DFT results

Compound & Space group & System & Theory & Remark & Result \\
\hline
MnP-type NiSi & Pnma & grain-boundary-free, perfectly rough surfaces (p = 0), orientationally averaged & RPBE + a Boltzmann size-effect model & not checked against measurements; its bulk resistivity comes from a calculation that missed its lab check & film resistivity ρ at t = 5 nm, T = 295 K 22.5 micro-ohm cm; film resistivity ρ at t = 10 nm, T = 295 K 16.5 micro-ohm cm; film resistivity ρ at t = 20 nm, T = 295 K 13.3 micro-ohm cm; film resistivity ρ at t = 50 nm, T = 295 K 11.4 micro-ohm cm \\
hexagonal WC & P-6m2 & (0001) top surface, current along [11-20], single crystal with fully diffuse surfaces & r2SCAN + a Boltzmann size-effect model & not checked against measurements; its bulk resistivity comes from a calculation that missed its lab check & film resistivity ρ at t = 5 nm, T = 295 K 25.6 micro-ohm cm; film resistivity ρ at t = 10 nm, T = 295 K 20.1 micro-ohm cm; film resistivity ρ at t = 20 nm, T = 295 K 16.7 micro-ohm cm \\
SnNi$_3$ & Pmmn & (111) top surface, current along [10$\bar{1}$], single crystal, fully diffuse surfaces, setting with a < b & r2SCAN + a Boltzmann size-effect model & not checked against measurements; its bulk resistivity comes from a calculation that missed its lab check & film resistivity ρ at t = 5 nm, T = 295 K 16.3 micro-ohm cm; film resistivity ρ at t = 10 nm, T = 295 K 12.0 micro-ohm cm; film resistivity ρ at t = 20 nm, T = 295 K 9.60 micro-ohm cm \\
L12 Rh$_3$Hf & - & grain-boundary-free, perfectly rough surfaces (p = 0), orientationally averaged & r2SCAN + a Boltzmann size-effect model & not checked against measurements; its bulk resistivity comes from a calculation that missed its lab check & film resistivity ρ at t = 5 nm, T = 295 K 18.9 micro-ohm cm; film resistivity ρ at t = 10 nm, T = 295 K 15.1 micro-ohm cm; film resistivity ρ at t = 20 nm, T = 295 K 13.0 micro-ohm cm; film resistivity ρ at t = 50 nm, T = 295 K 11.8 micro-ohm cm \\
FeB-type TiSi & Pnma & (010) top surface, current in that plane and perpendicular to [001], single crystal with fully diffuse surfaces & r2SCAN + a Boltzmann size-effect model & not checked against measurements; its bulk resistivity comes from a calculation that missed its lab check & film resistivity ρ at t = 5 nm, T = 295 K 52.9 micro-ohm cm; film resistivity ρ at t = 10 nm, T = 295 K 37.7 micro-ohm cm; film resistivity ρ at t = 20 nm, T = 295 K 29.2 micro-ohm cm \\
Os$_2$LaSi$_2$ & I4/mmm & (110)-oriented single crystal, current direction [1$\bar{1}$1], completely diffuse boundary scattering at the surfaces & r2SCAN + a Boltzmann size-effect model & not checked against measurements; its bulk resistivity comes from a calculation that missed its lab check & film resistivity ρ at t = 5 nm, T = 295 K 26.8 micro-ohm cm; film resistivity ρ at t = 10 nm, T = 295 K 20.9 micro-ohm cm; film resistivity ρ at t = 20 nm, T = 295 K 17.9 micro-ohm cm \\
Pd$_2$Ta & Immm & (110)-oriented single crystal, current in the (110) plane at 90° to [1$\bar{1}$0], completely diffuse boundary scattering at the surfaces & r2SCAN + a Boltzmann size-effect model & not checked against measurements; its bulk resistivity comes from a calculation that missed its lab check & film resistivity ρ at t = 5 nm, T = 295 K 52.9 micro-ohm cm; film resistivity ρ at t = 10 nm, T = 295 K 41.9 micro-ohm cm; film resistivity ρ at t = 20 nm, T = 295 K 35.9 micro-ohm cm \\
Rh$_3$W & P6$_3$/mmc & (10$\bar{1}$0)-oriented single crystal, current direction [0001], completely diffuse boundary scattering at the surfaces & r2SCAN + a Boltzmann size-effect model & not checked against measurements; its bulk resistivity comes from a calculation that missed its lab check & film resistivity ρ at t = 5 nm, T = 295 K 23.6 micro-ohm cm; film resistivity ρ at t = 10 nm, T = 295 K 21.4 micro-ohm cm; film resistivity ρ at t = 20 nm, T = 295 K 20.1 micro-ohm cm \\
eta2-AlCu & - & (101)-oriented single crystal, current in the (101) plane at 90° to [010], completely diffuse boundary scattering at the surfaces & r2SCAN + a Boltzmann size-effect model & not checked against measurements; its bulk resistivity comes from a calculation that missed its lab check & film resistivity ρ at t = 5 nm, T = 295 K 15.7 micro-ohm cm; film resistivity ρ at t = 10 nm, T = 295 K 10.9 micro-ohm cm; film resistivity ρ at t = 20 nm, T = 295 K 8.16 micro-ohm cm \\
AlB2-type VB2 & P6/mmm & (11-20) top surface, current along [0001], single crystal with fully diffuse surfaces & r2SCAN + a Boltzmann size-effect model & not checked against measurements; its bulk resistivity comes from a calculation that missed its lab check & film resistivity ρ at t = 5 nm, T = 295 K 12.1 micro-ohm cm; film resistivity ρ at t = 10 nm, T = 295 K 9.26 micro-ohm cm; film resistivity ρ at t = 20 nm, T = 295 K 7.75 micro-ohm cm \\
Ni3Sn-type Rh$_3$Mo & - & (11$\bar{2}$0)-oriented single crystal, current direction [0001], completely diffuse boundary scattering at the surfaces & r2SCAN + a Boltzmann size-effect model & not checked against measurements; its bulk resistivity comes from a calculation that missed its lab check & film resistivity ρ at t = 5 nm, T = 295 K 25.3 micro-ohm cm; film resistivity ρ at t = 10 nm, T = 295 K 22.5 micro-ohm cm; film resistivity ρ at t = 20 nm, T = 295 K 20.9 micro-ohm cm \\
AlB2-type NbB$_2$ & P6/mmm & grain-boundary-free, perfectly rough surfaces (p = 0), orientationally averaged & r2SCAN+SOC + a Boltzmann size-effect model & not checked against measurements; its bulk resistivity comes from a calculation that missed its lab check & film resistivity ρ at t = 5 nm, T = 295 K 15.8 micro-ohm cm; film resistivity ρ at t = 10 nm, T = 295 K 12.8 micro-ohm cm; film resistivity ρ at t = 20 nm, T = 295 K 11.3 micro-ohm cm; film resistivity ρ at t = 50 nm, T = 295 K 10.4 micro-ohm cm \\